[r²SCAN] zinc-blende GaAs [F-43m], Si substituting for As, 25% Si (remark: doubtful): volumetric strain based on volume per atom = -0.765 %
[GGA-PBEsol] SnGeSiN4 [I212121], Ce substituting for Sn, 1 in 4 (remark: doubtful): volumetric strain based on volume per atom = -1.118 %
[GGA-PBE] tetragonal WO3 [P4/ncc], V substituting for W, 25% V (remark: doubtful): volumetric strain based on volume per atom = -1.597 %
[GGA-PBEsol] Cu2O [Pn-3m], F substituting for O, 1 in 8 (remark: doubtful): volumetric strain based on volume per atom = 2.778 %
[GGA-PBE] dhcp copper, point defect Zn_Cu (site 1 of 2), with 25% zinc (remark: doubtful): volumetric strain based on volume per atom = 4.585 %
[GGA-PBE] TiO2 (titania) [Fd-3m, No. 227], point defect F_O, with 25% fluorine (remark: doubtful): volumetric strain based on volume per atom = 6.613 %
[GGA-PBEsol] Ba2CuH6 (barium copper hydride) [Cmce, No. 64], point defect O_H (site 3 of 3), with 8.33% oxygen (remark: doubtful): volumetric strain based on volume per atom = 1.414 %
[GGA-PBEsol] 4H-elemental silver [P6_3/mmc, No. 194], point defect Au_Ag (site 2 of 2), with 25% gold (remark: doubtful): volumetric strain based on volume per atom = 0.362 %
[GGA-PBEsol] intermetallic AuBe [P2_13, No. 198], point defect In_Au, with 25% indium (remark: doubtful): volumetric strain based on volume per atom = 5.306 %
[GGA-PBEsol] SnSiO4 [P2], N substituting for O (site 5 of 6), 8.33% N (remark: doubtful): volumetric strain based on volume per atom = -0.468 %
[GGA-PBE] alpha-quartz BeF2 [P3121], Ga substituting for Be, 1 in 9 (remark: doubtful): volumetric strain based on volume per atom = 8.141 %
[GGA-PBEsol] low cristobalite (silicon dioxide), point defect Sb_Si, substitution level 1/8 (remark: doubtful): volumetric strain based on volume per atom = 5.231 %